DFT results

Q: What does r2SCAN on HSE06 geometries give for Li on Al's site next to Sc on Al's site in wurtzite AlN in P63mc (charge 0, spin 1, about Cs symmetry, nucleus: Sc with 5 N at 2.02 to 2.88 Å, part of the defect, 4.42 Å from the atom with the most spin) (remark: not checked against measurements)?
A: The nuclear quadrupole coupling constant of ⁴⁵Sc is -15.9 MHz.

Task: estimate the r2SCAN on r2SCAN+rVV10 geometries result for a surface Al atom (bonded to 9 Al, and to O and N of the adsorbate; 0.2 Å above the adsorbate-free surface's top heavy atom) beside intact adsorbed NO on pristine aluminum (111) substrate (surface concentration Γ = 0.91 nm⁻²) (remark: at best metastable, as a reacted form is lower).
Answer: net Bader charge of the aluminum atom in the ground state 1.09 e and Al Bader charge (core-hole state, incl. hole charge) 0.03 e